Calculated properties

H-terminated Si(110) (apart from the reaction site), gain peak (mostly the Si-H stretch of SiH bonded to Ge and two Si) in the infrared difference spectrum (after less before, reacting groups only, field normal to the surface, 20 cm-1 line width) of the step SiH4(g) → SiH3* + H* (at two bonded surface atoms (bare Ge and bare Ge)), cell area 1.3 nm² / r2SCAN+rVV10 (remark: not checked against measurements; this method's intensities are noisy on Si and Ge, and weak ones by twofold or more; the product may have lower forms) / IR intensity gain per cell, expressed as a single line of equal peak height 7.2 km/mol